Calculations on SnSi3 (R-3m) with PBEsol yield a volume of 23.3 Å³ per atom.